First-principles data

orthorhombic CsFeZrF7 in No. 63 was studied in PBE+U, where its volume per atom equals 16.1 Å^3/atom.

orthorhombic CdZn3Sn2O8 in No. 44 was studied in MACE-MPA-0 (machine-learned potential), where its ΔH_f equals -1.61 eV atom⁻¹.

Within PBE, Au2CuIn3 in P-3m1 is found to have a ΔH_f of -0.17 eV atom⁻¹.

orthorhombic SnPbO2 in No. 36 (under biaxial strain of +4.5% in the (001) plane, other dimensions fixed) was studied in HSE06@PBE, where its calculated bandgap energy equals 2.33 eV.

rhombohedral InGa2Al2P5 in No. 160 ((11-20) biaxial strain, ε = +1.5%) was studied in PBEsol, where its average electron effective mass equals 0.12 m_0.

Pb2HfZrO6 in P4/mmm (at 16 GPa) was studied in MACE-MPA-0 (machine-learned potential), where its volume per atom equals 13.5 Å^3/atom.

Within MS2, trigonal In3P2As in No. 156 (remark: doubtful: it includes the strain energy of another functional's geometry) is found to have a ΔH_f of -0.24 eV atom⁻¹.

Within PBEsol, rhombohedral Zr3CN in No. 148 is found to have a lattice constant a of 5.652 Å, a c-axis length of 15.80 Å, a density of 6.834 g/cm3, an average nearest-neighbor distance ⟨d_NN⟩ of 2.267 Å, a shortest bond length from C to its first coordination sphere of 2.275 Å and a longest C–X distance (X = first-shell neighbor) of 2.317 Å.

Within revPBE+D3(BJ), rhombohedral PbHgSe2 in No. 160 is found to have a reciprocal of the direction-averaged inverse hole effective mass of 0.479 m_0.

hexagonal HfCo6Ge4Si2 in No. 187 was studied in TPSS (remark: doubtful: it includes the strain energy of another functional's geometry), where its ΔH_f equals -0.46 eV atom⁻¹.

Within PET-OMat-S (machine-learned potential), trigonal HfSi3C2Ge2 in No. 156 is found to have a ΔH_f of 0.16 eV atom⁻¹.

Within rVV10, trigonal CrBr2 in No. 164 (at 3 gigapascals) is found to have a density of 4.963 g/cm3, an average nearest-neighbor distance ⟨d_NN⟩ of 2.642 Å and a shortest Cr–X distance (X any atom) of 2.642 Å. Experiment gives CrBr2 (monoclinic, C2/m) at ambient pressure a density of 4.36 g/cm³.

Mg2SSe in P63mc was studied in SevenNet-l3i5 (machine-learned potential) (remark: without LO-TO splitting), where its highest-frequency Γ mode without LO–TO splitting equals 368 cm^-1.

MgCdSe2 in P3m1 (on the lattice of MgCdS2) was studied in PBE0@PBE, where its calculated direct band gap equals 3.396 eV.

monoclinic YInSc2Al2N6 in No. 5 (under uniaxial strain of -1.6% in the [010] direction) was studied in PBE, where its lattice constant a equals 5.569 Å, its cell length b equals 9.372 Å, its c-axis length equals 5.567 Å, its density equals 5.299 g/cm3, its average nearest-neighbor distance ⟨d_NN⟩ equals 2.131 Å and its shortest bond length from In to its first coordination sphere equals 2.275 Å.

Within r²SCAN+D3(BJ), tetragonal BiOBr in P4/nmm (+1.5% uniaxial strain along [100]) (remark: doubtful) is found to have a reciprocal of the direction-averaged inverse hole effective mass of 1.067 m_0.